Simulation summary

1. amorphous In-Ga-Zn oxide (In:Ga:Zn = 2:1:1), In atom (bonded to 4 O; to 6 O without the defect; 3.24 Å from the defect) at interstitial H (charge -1; as a hydroxyl; nearest metals Ga at 2.5 Å, Ga at 2.6 Å, In at 2.7 Å, In at 2.7 Å and In at 2.8 Å): r2SCAN (remark: such values missed their lab check, which had only other elements; a learned potential made the glass; metals trap two of the electrons, and in HSE06 such forms are almost never as stable as charge +1; includes a lasting rearrangement of the glass; the sign means little, as η is near 1) quadrupole coupling C_Q of ¹¹⁵In -99 MHz, field-gradient asymmetry η 0.98